Formula; Symmetry; System; Functional; Remark; Result
Al2Pt; Fm-3m; fluorite phase, compressive loading parallel to [100], uniaxial stress condition; r2SCAN; past the first instability in r2SCAN; "true stress in compression at 12% strain 19.7 GPa; true stress in compression at 14% strain 25.2 GPa; true stress in compression at 16% strain 31.0 GPa; true stress in compression at 18% strain 37.3 GPa; true stress in compression at 20% strain 44.7 GPa; true stress in compression at 22% strain 54.0 GPa"
TiSi2; Fddd; C54 phase (b < a < c setting), uniaxial compressive stress along [100], all other stress components relaxed; PBEsol; "past the peak, where the crystal may have given way; past the first instability in r2SCAN"; true stress in compression at 14.8% strain 70.4 GPa
GaSb; F-43m; under uniaxial compression along [111], all other stress components relaxed; RPBE; past the first instability in r2SCAN; "true stress in compression at 16% strain 11.4 GPa; true stress in compression at 17% strain 11.7 GPa; true stress in compression at 18% strain 11.7 GPa; true stress in compression at 19% strain 11.5 GPa; true stress in compression at 20% strain 10.7 GPa"
BAs; F-43m; in compression along [110], other stresses relaxed; RPBE; -; "true stress in compression at 0.8% strain 2.33 GPa; true stress in compression at 2% strain 6.09 GPa; true stress in compression at 4% strain 12.9 GPa; true stress in compression at 6% strain 20.6 GPa; true stress in compression at 8% strain 29.2 GPa; true stress in compression at 10% strain 38.7 GPa"